compound; case; theory; remark; result
bare W(110); "surface W atom (bonded to 10 W, and to 2 C of the adsorbate; 0.1 Å above the adsorbate-free surface's top heavy atom) beside intact adsorbed C2H4, coverage 0.88 per nm²"; r2SCAN on r2SCAN+rVV10 geometries; -; "Bader charge of W (ground state) 0.32 e; Bader charge of W (with the core hole, counting its charge) -0.27 e"
2H-tungsten(IV) selenide; complex of a W vacancy defect and H in an interstitial position (Vac_W–H_i), 2H polytype, experimental lattice constants, charge state +1; r2SCAN; the ground state's spin is unsure; "Bader charge of W (mean over 2 atoms 3.9 Å from the defect's centre) 1.17 e; Bader charge of Se (mean over 2 atoms 4.1 Å from the defect's centre) -0.56 e; Bader charge of Se (one atom 4.3 Å from the defect's centre) -0.48 e; Bader charge of Se (one atom 4.4 Å from the defect's centre) -0.48 e; Bader charge of W (mean over 2 atoms 4.9 Å from the defect's centre) 1.17 e"
amorphous Al2O3 with 7.2 OH per nm²; "W atom (in a molecule with no bond to the surface; bonded to 6 C) of intact adsorbed W(CO)6, coverage 0.90 per nm²"; r2SCAN on r2SCAN+rVV10 geometries; "one small patch, and a learned potential made the glass; the surface is metastable, as it has a lower form; a bond of the surface opens"; "Bader charge of W (ground state) 1.58 e; Bader charge of W (with the core hole, counting its charge) 1.32 e; adsorbate's gain of Bader electrons with the core hole (which overstates the charge transfer) 0.06"